Computed values

r²SCAN predicts that ZnSe:Ga (F-43m, [Ga] = 1.4×10²¹ cm⁻³, 6.25% of the Zn sublattice) (regularly spaced neutral dopants, constrained to the pristine r2SCAN cell, no SO coupling) (remark: not checked against measurements; its carriers are neither clearly free nor bound) has a total magnetization per dopant atom of 0.87 μ_B, a local magnetization on Ga of 0.24 μ_B and a magnetic moment on the neighbours of Ga of 0.30 μ_B.
r²SCAN gives SnO2 (P42/mnm) with Mn on 4.17% of the Sn sites (1.1×10²¹ cm⁻³) (periodic array of neutral dopants, at the undoped r2SCAN lattice, no spin-orbit coupling) (remark: not checked against measurements) a total magnetization per dopant atom of 3 μ_B, a local magnetization on Mn of 2.90 μ_B and a magnetic moment on the neighbours of Mn of -0.02 μ_B.
HSE06 on r²SCAN+rVV10 geometries predicts that 2H-MoS2 (P63/mmc) with Cl on 6.25% of the S sites (2.3×10²¹ cm⁻³) (bulk layered crystal, periodic array of neutral dopants, at the undoped r2SCAN+rVV10 lattice, site symmetry 3m, no spin-orbit coupling) (remark: not checked against measurements; another form is close in energy, and other methods may prefer it; unreliable, as the coarse k-mesh may polarize the carriers falsely) has a total magnetization per dopant atom of 0.96 μ_B, a local magnetization on Cl of 0.06 μ_B and a magnetic moment on the neighbours of Cl of 1.07 μ_B.
TASK on r²SCAN geometries gives heavily doped β-Ga2O3 (C2/m) in which Nb occupies 1.67% of the Ga positions (N_Nb = 6.3×10²⁰ cm⁻³) (ordered array of neutral impurities, 6 nearest-neighbor O, pure host's r2SCAN lattice, local symmetry Cs, spin-orbit coupling neglected) (remark: not checked against measurements; dopant states pin the Fermi level, so the carrier count is an estimate) a total magnetization per dopant atom of 1.47 μ_B, a local magnetization on Nb of 1.18 μ_B and a magnetic moment on the neighbours of Nb of -0.08 μ_B.
TASK on r²SCAN geometries gives GaN (P63mc) at a doping level of 2.7×10²¹ cm⁻³ (6.25% substitution of N by Sn) (regularly spaced neutral dopants, constrained to the pristine r2SCAN cell, no SO coupling) (remark: not checked against measurements) a total magnetization per dopant atom of 0.54 μ_B, a local magnetization on Sn of 0.17 μ_B and a magnetic moment on the neighbours of Sn of 0.09 μ_B.
HSE06 on r²SCAN geometries predicts that SiGe:Mg (F-43m, [Mg] = 1.5×10²¹ cm⁻³, 6.25% of the Ge sublattice) (ordered alloy, neutral dopants in a periodic supercell, undoped r2SCAN lattice parameters, without SOC) (remark: not checked against measurements; unreliable, as the coarse k-mesh may polarize the carriers falsely; its carriers are neither clearly free nor bound) has a total magnetization per dopant atom of 2 μ_B, a local magnetization on Mg of 0.06 μ_B and a magnetic moment on the neighbours of Mg of 0.44 μ_B.
r²SCAN gives In-doped ZnSe (F-43m, 6.9×10²⁰ cm⁻³, 3.12% of Zn sites substituted) (regularly spaced neutral dopants, constrained to the pristine r2SCAN cell, no SO coupling) (remark: not checked against measurements; its carriers are neither clearly free nor bound) a total magnetization per dopant atom of 0.68 μ_B, a local magnetization on In of 0.21 μ_B and a magnetic moment on the neighbours of In of 0.25 μ_B.
r²SCAN on r²SCAN+rVV10 geometries predicts that F-doped 2H-WSe2 (P63/mmc) with 1% of Se sites substituted (3.2×10²⁰ cm⁻³) (bulk layered crystal, periodic neutral dopants, undoped r2SCAN+rVV10 lattice, site symmetry m, no SOC) (remark: not checked against measurements; another form is close in energy, and other methods may prefer it) has a total magnetization per dopant atom of 1 μ_B, a local magnetization on F of 0.04 μ_B and a magnetic moment on the neighbours of F of 0.73 μ_B.
TASK on r²SCAN+rVV10 geometries predicts that Br-doped 2H-WSe2 (P63/mmc) with 1.56% of Se sites substituted (5.0×10²⁰ cm⁻³) (layered bulk crystal, periodic neutral dopants, pristine r2SCAN+rVV10 cell, no SOC) (remark: not checked against measurements; its carriers are neither clearly free nor bound) has a total magnetization per dopant atom of 0.73 μ_B, a local magnetization on Br of 0.02 μ_B and a magnetic moment on the neighbours of Br of 0.53 μ_B.
r²SCAN gives 4H-SiC:Be (P63mc, 1.56% of C sites, [Be] = 7.6×10²⁰ cm⁻³) (dopants: neutral and periodic, site: quasi-cubic, neighbors: 4 Si, lattice: undoped r2SCAN, site symmetry: 3m, SOC: off) (remark: not checked against measurements; another form is close in energy, and other methods may prefer it) a total magnetization per dopant atom of 2 μ_B, a local magnetization on Be of 0.39 μ_B and a magnetic moment on the neighbours of Be of 0.39 μ_B.
HSE06 on r²SCAN geometries gives α-Ga2O3 (R-3c) with Ti on 3.12% of the Ga sites (1.3×10²¹ cm⁻³) (periodic array of neutral dopants, at the undoped r2SCAN lattice, site symmetry 1, no spin-orbit coupling) (remark: not checked against measurements; another form is close in energy, and other methods may prefer it) a total magnetization per dopant atom of 1 μ_B, a local magnetization on Ti of 0.88 μ_B and a magnetic moment on the neighbours of Ti of -0.01 μ_B.